Within PBEsol, C2 Cs2 Pt1 in P-3m1 (uniaxial [0001] strain of +4.5%, laterally clamped) is found to have an average nearest-neighbor distance of 2.249 Å, a shortest Cs–X distance (X in the first shell) of 3.297 Å and a maximum distance from Cs to its first-shell neighbors of 3.769 Å.

ordered Ge0.875Si0.125 in C2/m (+1% (001) biaxial strain, out-of-plane dimension fixed) was studied in PBEsol, where its average nearest-neighbor distance equals 2.442 Å, its shortest Ge–X distance (X in the first shell) equals 2.423 Å and its maximum distance from Ge to its first-shell neighbors equals 2.487 Å.